Computed values

Crystal & Symmetry & Case & Method & Electron work function [eV] \\
\hline
Ag$_4$CuIn & P4/mmm & (110) surface, 4.2 Å film & r2SCAN & 4.4 \\
YScGa & P4/nmm & (100) surface, 6.4 Å film & LDA & 2.7 \\
La5NS4 & I4/mmm & (110) surface, 5.7 Å film & HSE06 & 2.0 \\
HfZrAsP & P$\bar{6}$m2 & (11$\bar{2}$0) surface, 3.7 Å film & HSE06 & 4.6 \\
Ti$_2$Pd$_2$Sn & R$\bar{3}$m & (0001) surface, 14.2 Å film & r²SCAN+D3(BJ)-ATM & 3.8 \\
WRu$_4$Al$_3$ & I4/mmm & (100) surface, 10.6 Å film & BEEF-vdW & 5.1 \\
CrNi$_5$ & P4/mmm & (110) surface, 8.6 Å film & r2SCAN & 4.6 \\
TaNiSi & P$\bar{6}$2m & (10$\bar{1}$0) surface, 21.2 Å film & BEEF-vdW & 4.1 \\
CoPtSe4 & P2/m & sheet, 3 layers & r2SCAN & 5.7 \\
Pd$_4$BiAs$_3$ & Imm2 & (100) surface, 9.7 Å film & BEEF-vdW & 4.9 \\
Ti$_4$FeRh & P4/mmm & (101) surface, 11.4 Å film & r2SCAN & 3.3 \\
Sc4PdIn3 & - & (110) film, about 9 Å thick (on the ordered crystal's own axes) & HSE06 & 3.8 \\
Nb$_2$Pt & - & thin film exposing the (101) face, about 12 Å thick, with Ta for the outermost Nb & HSE12s & 4.5 \\
SrNiAgGe & P4/nmm & (100) surface, 4.0 Å film & r2SCAN & 4.0 \\
Sc$_5$Pt$_4$Sn & P4/mmm & (101) surface, 12.8 Å film & r2SCAN & 3.9 \\
Co$_3$Ni$_2$ & R$\bar{3}$m & (11$\bar{2}$0) surface, 3.7 Å film & r2SCAN & 4.2 \\